Computed values

We ran DFT-PBEsol on the (100) face of perovskite NaSbO3 (#62) (thickness t = 11.0 Å) and found that its ionization energy is 6.23 eV.

When the (11-20) face of CoAg (#187) (thickness t = 5.3 Å) is calculated with DFT-r2SCAN (remark: doubtful: it includes the strain energy of another functional's geometry), the surface energy is 1.36 J/m2.